Computed values

the gas-phase addition Mo((CH3)3CN)2Cl2 + SiH2Cl2 → Mo(SiH2ClNC(CH3)3)((CH3)3CN)Cl3 was studied in r²SCAN-D4//ωB97X-D3(BJ) (remark: not checked against measurements), where its enthalpy of reaction at 298 K equals -34.2 kJ mol⁻¹.